Calculated properties

Br adsorbed on the Si-terminated 3C-SiC(111) surface strained by −2.4%
functional: PBEsol
E<sub>graft</sub>: 0.372 eV per site

strained Si(111) (−1.5%) functionalized with ⅔ monolayer of H and ⅓ monolayer of Br
functional: PBEsol
E<sub>graft</sub>: -0.258 eV per site

Ge(111) surface with 2/3 ML CF<sub>3</sub> and 1/3 ML P
functional: VASP (PBE)
E<sub>graft</sub>: 0.698 eV per site

⅔ CH3 + ⅓ H on Ge(111) at −0.5% strain
functional: PBEsol
E<sub>graft</sub>: 0.305 eV per site

Si(111) with mixed Br/CN/F termination (1/3 ML each) under −2% strain
functional: VASP (PBE)
E<sub>graft</sub>: -0.488 eV per site
ionisation potential I<sub>p</sub>: 6.85 eV
EA: 6.49 eV

CH<sub>3</sub>-grafted silicon (111) with an applied strain of −2.5%
functional: PBEsol
E<sub>graft</sub>: 0.386 eV per site

diamond (111) with mixed Cl/F/H termination (1/3 ML each) under +2% strain
functional: our DFT code (LDA)
E<sub>graft</sub>: 0.722 eV per site
ionisation potential I<sub>p</sub>: 6.28 eV
EA: 2.29 eV

C-face 3C-SiC(111) with 1/3 ML each of CN, F and P under +2% strain
functional: PBEsol
E<sub>graft</sub>: 0.452 eV per site